DFT-r2SCAN gives NiZrSi (P4/nmm, no. 129) a volume per atom of 15.1 Å³/atom.
GAM predicts that Au3FrSe2 (C2/m, no. 12) has a volume per atom of 37.7 Å³/atom.
DFT-PBEsol gives PdAlPb (F-43m) a volume per atom of 20.8 Å³/atom.
SevenNet-l3i5 (machine-learned potential) gives PtBaO3 (P63mc, no. 186) a volume per atom of 16.4 Å³/atom.
DFT-PBEsol predicts that Ta4VTiHf2Ge4 (Amm2, no. 38) has a volume per atom of 17.1 Å³/atom.
DFT-PBEsol predicts that Pt12CrMn3 (Im-3m, no. 229) has a volume per atom of 14.5 Å³/atom.
DFT-PBEsol gives Ti6C3O2 (C2/m, no. 12) a volume per atom of 10.5 Å³/atom.
PET-OMat-S (machine-learned potential) gives MoVSi (P-62m, no. 189) a volume per atom of 13.9 Å³/atom.
SevenNet-l3i5 (machine-learned potential) predicts that Ru4RhAl5 (P4/m) has a volume per atom of 13.5 Å³/atom.
DFT-PBEsol predicts that Ca9TeSe2C9 (P-62m) has a volume per atom of 19.0 Å³/atom.
DFT-PBEsol predicts that Sn2Sc6O (Fm-3m, no. 225) has a volume per atom of 19.3 Å³/atom.
MACE-MPA-0+D3(BJ) (machine-learned potential) predicts that YTeBr (Pmmn, no. 59) has a volume per atom of 34.5 Å³/atom.
SevenNet-0 (machine-learned potential) gives Au4In3SbO8 (R-3m) a volume per atom of 15.8 Å³/atom.
r2SCAN+D3(BJ) predicts that Ag2ZnF5 (Cmcm) has a volume per atom of 15.2 Å³/atom.
DFT-r2SCAN gives Al18Ni3TiTa2 (C2, no. 5) a volume per atom of 14.9 Å³/atom.
HISS predicts that CuSbTe (Pnma, no. 62) has a volume per atom of 28.5 Å³/atom.
r2SCAN+SOC gives HfY2N3 (I4/mmm, no. 139) a volume per atom of 13.5 Å³/atom.
DFT-r2SCAN gives Sc2NiCu6 (C2/m) a volume per atom of 13.4 Å³/atom.
DFT-r2SCAN gives chalcopyrite CdSiAs2 (I-42d, no. 122) a volume per atom of 23.9 Å³/atom.
DFT-PBEsol gives BaIr8P4 (I4/m) a volume per atom of 16.2 Å³/atom.
DFT-HSE06 predicts that Fr2Te3 (Cmc21, no. 36) has a volume per atom of 49.6 Å³/atom.
DFT-HSE06 predicts that NaLi3PtO4 (Cm) has a volume per atom of 11.4 Å³/atom.
DFT-PBEsol predicts that Pd5ZrSc4 (P4/mmm, no. 123) has a volume per atom of 17.5 Å³/atom.
MACE-MPA-0 (machine-learned potential) gives Bi4Y3Ca (P2/c, no. 13) a volume per atom of 32.6 Å³/atom.